compound & symmetry & case & functional & remark & electronic density of states near the Fermi level (within about 0.2 eV) [states/eV per atom] \\
\hline
PdTeI2 & P21/m & +1.5% shear strain between [100] and [010] & rev-vdW-DF2 & doubtful: this method may have relaxed the cell to another structure than the given one & 0.110 \\